r²SCAN ΔSCF on r²SCAN+rVV10 geometries run on Mo(110)-(2×1) with 0.5 ML of O in threefold hollow sites, surface Mo atom (bonded to O and 10 Mo, and to N of the adsorbate; 1.0 Å below the adsorbate-free surface's top heavy atom) beside intact adsorbed BuNH2, coverage 0.89 per nm² (remark: its lab check passed, but had no case like this) finished: Mo 3d5/2 core-electron binding energy (CEBE) from EF on a scale anchored to one measured line = 228.14 eV, ΔBE(Mo 3d5/2) vs. the substrate peak = 0.24 eV, Mo 3d5/2 CLS in the initial-state approximation, relative to the substrate peak = 0.41 eV, core-hole screening contribution to the Mo 3d5/2 BE shift relative to the substrate signal = -0.17 eV